RbLiBr2 in R-3m, no. 166 by DFT-LDA -> static dielectric constant 9.2
InSeS in P21/c by PET-OMat-S (machine-learned potential) -> lowest optical phonon at the zone centre (negative if imaginary) 34.63 cm⁻¹
In5P2As2Sb in Cm, no. 8, +1.6% [100] uniaxial strain by PET-OMAD-S (machine-learned potential) -> lowest optical phonon at the zone centre (negative if imaginary) 40.35 cm⁻¹
BaCaRh2Ge2 in P4mm, no. 99 by HSE (remark: doubtful: it includes the strain energy of another functional's geometry) -> formation energy -0.83 eV/atom